[rev-vdW-DF2] In2SeS in Cm, -1% uniaxial strain along [010]: computed lowest direct bandgap = 1.319 eV
[PET-OMat-S (machine-learned potential)] Ge2Pb5C in Pmm2: atomic volume = 28.5 Å³ per atom
[r2SCAN meta-GGA] Rb3CsH4Se4 in P1, ε = -3% along [100], all other strain components zero: mean distance to the closest neighbouring atom = 2.020 Å, shortest Rb–neighbor distance in the first coordination shell = 3.075 Å, longest Rb bond length in the first coordination shell = 3.847 Å
[vdW-DF-cx] InCuCl4 in I-4: bulk modulus K = 13 GPa